1. cubic Cu2CoO4 (copper cobalt oxide) in Fd-3m, No. 227: r2SCAN+U density 5.90 g/cm³, energy above competing phases 81 meV/atom, states at Fermi level 0.03 per eV per atom
2. orthorhombic Cu2MgIn2S5 (copper magnesium indium sulfide) in C2221, No. 20, (041) facet: r2SCAN+rVV10 surface energy 0.72 J/m2